{"compound": "Au₂BaO₂", "space_group": "I4₁/amd, tetragonal", "system": "Oᵢ (q = 0), 30-atom supercell, elemental reference states", "method": "HSE06", "formation energy [eV]": 0.48}
{"compound": "ZrSiC2", "space_group": "P3m1", "system": "neutral Li interstitial, 36-atom cell, from the pure elements", "method": "PET-OMat-S (machine-learned potential)", "formation energy [eV]": -0.13}
{"compound": "InAg", "space_group": "P6/mmm, hexagonal", "system": "Ag_In (q = 0) (site 1 of 2), 36-atom cell, In-rich growth conditions", "method": "PBEsol", "formation energy [eV]": 0.47}
{"compound": "Zr3TiIn3Se8", "space_group": "R-3m", "system": "neutral In vacancy, 30-atom cell, from the pure elements", "method": "PBEsol", "formation energy [eV]": -0.42}
{"compound": "Ni₅PtMn₂", "space_group": "Pbam, orthorhombic", "system": "Va_Pt (q = 0), 32-atom supercell, elemental reference states", "method": "optPBE-vdW", "remark": "doubtful: it includes the strain energy of another functional's geometry", "formation energy [eV]": 1.76}
{"compound": "Mo₃Ti₅", "space_group": "Pmm2, orthorhombic", "system": "Mo_Ti (q = 0) (site 4 of 4), 32-atom cell, Mo-rich growth conditions", "method": "r²SCAN+SOC", "remark": "doubtful: it includes the strain energy of another functional's geometry", "formation energy [eV]": -0.16}
{"compound": "GaIn₂Mg₆", "space_group": "P6̄2m, hexagonal", "system": "Cᵢ (q = 0), 27-atom supercell, elemental reference states", "method": "vdW-DF-cx", "remark": "doubtful: it includes the strain energy of another functional's geometry", "formation energy [eV]": 2.14}
{"compound": "Pb₃ZnLa₅", "space_group": "P6₃/mcm, hexagonal", "system": "Pb_Zn (q = 0), 36-atom supercell, elemental reference states", "method": "HSE06", "remark": "doubtful: it includes the strain energy of another functional's geometry", "formation energy [eV]": -0.79}